Calculated properties

Sr2CoO2Br2 (I4/mmm) by r2SCAN+U+rVV10 → magnetic moment 0.0 μB/atom
Yb3Tl (Pm-3m) by r2SCAN meta-GGA → magnetic moment 0.2 μB/atom
TeSCl8 (Fmm2, no. 42) by r2SCAN+D4 → magnetic moment 0.0 μB/atom
RbNi2P (Pmmn) by DFT (PBE) → magnetic moment 0.0 μB/atom
SnGa2Au2Mg (P4_2/nnm, no. 134) by r2SCAN meta-GGA → magnetic moment 0.0 μB/atom
NiNaO2 (I-42d, no. 122) by r2SCAN+U → magnetic moment 0.0 μB/atom
Sn3CdNi3Nb2 (Imm2, no. 44) by r2SCAN meta-GGA → magnetic moment 0.0 μB/atom
NiHgRb2Cl6 (I4/mmm, no. 139) by HSE06 hybrid DFT → magnetic moment 0.0 μB/atom
Mo5SiB2 (I4/mcm, no. 140) by DFT (PBE) → magnetic moment 0.0 μB/atom
4H-SrMnO3 (P63/mmc) by DFT (PBE) → magnetic moment 0.0 μB/atom
K3O(N3) (Cc) by r2SCAN+rVV10 → magnetic moment 0.0 μB/atom
Heusler TmAu2In (Fm-3m) by DFT (PBE) (remark: 4f moments left out) → magnetic moment 0.0 μB/atom
ordered Sc0.25Al0.75N (Pmn2_1, no. 31) by r2SCAN meta-GGA → magnetic moment 0.0 μB/atom
K6Ca(NO3)8 (R3m) by r2SCANh → magnetic moment 0.0 μB/atom
BeLiOF (P-3m1, no. 164) by r2SCAN meta-GGA → magnetic moment 0.0 μB/atom
Rb2LiNiO4 (I-4) by r2SCAN meta-GGA → magnetic moment 0.0 μB/atom